First-principles data

compound  symmetry  system  method  remark  (0/-) thermodynamic transition level above the valence band edge [eV]  (0/-) thermodynamic transition level below the conduction band edge [eV]
3C-silicon carbide  F-43m  Cu_Si, N↑ − N↓ equivalent to 3 μB at q = 0 and 2 μB at q = -1  hybrid DFT (HSE06)  the spin is unsure  1.36  0.87